Crystal, Symmetry, System, Theory, Specific surface energy [J/m²], lab value
AgIn2SbTe2(116) surface, I-4m2, "outermost layer AgIn2SbTe2, subsurface AgIn2SbTe2", r2SCAN+rVV10, 0.44, -
AlGePSr2(001) surface, P2_1/m, "outermost layer Sr, subsurface Ge", r2SCAN+rVV10, 0.71, -
lanthanum iridium gallium phosphide LaIr2GaP, P4/nmm, "(112) slab, outermost layer P, subsurface Ir", r2SCAN meta-GGA, 0.96, -
α-FeSi2(001) surface, -, "outermost layer Si, subsurface Fe", r2SCAN meta-GGA, 2.30, -
C7H9BrCuN(111) surface, C2/c, "outermost layer H (out of CH2), subsurface a half-occupied layer of H, HBr (out of H2Br), a half-occupied layer of C2H2, H (out of H2Br), a half-occupied layer of H, CH, 2 H, CH (out of CH2), C, 2 C, CuC, 3 H, C, N and CuCH2Br", r2SCAN+rVV10, 0.16, -
C6H4AgN5(021) surface, P-1, "outermost layer H, subsurface AgCNH2", r2SCAN+rVV10, 0.18, -
BaPdPtSn2 intermetallic, P4/nmm, "(100) slab, outermost layer BaPdPtSn2, subsurface BaPdPtSn2", r2SCAN meta-GGA, 0.80, -
Mg2(BO3)F, Pnma, "(111) surface, ending in half a plane of Mg2B2O6 over F", r2SCAN meta-GGA, 1.20, -
chromium chloride CrCl2, Pnnm, "(010) slab, outermost layer Cl, subsurface Cr", r2SCAN+U, 0.11, -
platinum germanide Pt3Ge2, Cmcm, "(100) slab, outermost layer Pt3Ge2, subsurface Pt3Ge2", r2SCAN meta-GGA, 1.15, -
La3InO6, Cmc21, "(110) surface, ending in O over La", r2SCAN meta-GGA, 0.80, -
ferropseudobrookite (FeO5Ti2), -, "(100) slab, outermost layer FeO5Ti2, subsurface FeO5Ti2", r2SCAN+U, 0.91, -
calcite CaCO3, R-3c, "(10-14) surface, ending in O over CaCO", r2SCAN meta-GGA, 0.53, "surface energy = 0.23 J/m² (calcite, single crystal, (10-14) face, cleavage)"
GeSiS3, P21/c, "(010) surface, ending in S over Ge", r2SCAN+rVV10, 0.27, -
AlBi2BrCl4Se2(010) surface, P-1, "outermost layer Cl, subsurface a half-occupied layer of Br and Bi", r2SCAN+rVV10, 0.34, -
C2N2S2Sr(111) surface, C2/c, "outermost layer S, subsurface C", r2SCAN meta-GGA, 0.22, -
bismuth manganese oxide BiMnO3, C2/c, "(111) slab, outermost layer O (out of BiO), subsurface a half-occupied layer of O, Bi (out of BiO) and Bi", r2SCAN meta-GGA, 0.76, -
columbite MgNb2O6(010) surface, -, "outermost layer 6 O, subsurface Mg", r2SCAN meta-GGA, 1.06, -
Ba5Ag2 intermetallic, C2/c, "(110) slab, outermost layer Ba, subsurface Ag", r2SCAN meta-GGA, 0.43, -
AsLaS(100) surface, Pnma, "outermost layer S, subsurface La", r2SCAN meta-GGA, 0.53, -
Ru3Sn7 intermetallic, Im-3m, "(110) slab, outermost layer a half-occupied layer of Sn, subsurface Ru", r2SCAN meta-GGA, 1.14, -
chalcopyrite GaAlAs2, I-42d, "(101) surface, ending in half a plane of As over Ga, As and Al", r2SCAN meta-GGA, 1.05, -
RhAu2Zn3 intermetallic, P4/mmm, "(100) slab, outermost layer a half-occupied layer of Zn, subsurface RhAu2", r2SCAN meta-GGA, 1.37, -
indium nitride InN, F-43m, "(110) slab, outermost layer InN, subsurface InN", r2SCAN meta-GGA, 1.53, -